Calculations on a neutral nitrogen self-interstitial (N$_{\mathrm{i}}$) in Zr$_{6}$NO$_{2}$ (#58) (36-atom simulation cell, with respect to the elemental phases) with SOGGA (remark: doubtful: it includes the strain energy of another functional's geometry) yield a defect formation energy of -3.32 eV.
With HSE, we obtain for a neutral Ti vacancy (site 2 of 2) in Ti4VCrN6 (C2/m) (24-atom cell, from the pure elements) (remark: doubtful: it includes the strain energy of another functional's geometry) a defect formation energy of 3.48 eV.
Calculations on a neutral vacant sulfur site (VS) (site 3 of 5) in Pb$_{7}$S$_{5}$SeTe (#8) (42-atom simulation cell, with respect to the elemental phases) with r²SCAN yield a defect formation energy of 2.49 eV.
With PET-OMat-S (machine-learned potential), we obtain for neutral hafnium on the tin site (HfSn) in Mg$_{2}$HfSnO$_{6}$ (#146) (40-atom simulation cell, with respect to the elemental phases) a defect formation energy of -5.65 eV.
Calculations on a neutral vacant rhodium site (VRh) (site 3 of 4) in Ti$_{2}$Rh$_{9}$Zn (#123) (48-atom simulation cell, with respect to the elemental phases) with PET-MAD-S 1.6 (machine-learned potential) yield a defect formation energy of 2.20 eV.
Calculations on a neutral copper self-interstitial (Cu$_{\mathrm{i}}$) in CuSO$_{3}$ (#12) (30-atom simulation cell, with respect to the elemental phases) with r²SCAN+D3(BJ) (remark: doubtful: it includes the strain energy of another functional's geometry) yield a defect formation energy of 0.86 eV.
Calculations on a neutral vacant zirconium site (Va$_{\mathrm{Zr}}$) (11-fold site) in Zr$_{6}$VSb$_{2}$ (#157) (27-atom simulation cell, with respect to the elemental phases) with MS1 (remark: doubtful: it includes the strain energy of another functional's geometry) yield a defect formation energy of 2.95 eV.
With TM, we obtain for a neutral Ag-on-Pt antisite in LaPt2Ag3 (P6/mmm) (36-atom cell, from the pure elements) (remark: doubtful: it includes the strain energy of another functional's geometry) a defect formation energy of 0.46 eV.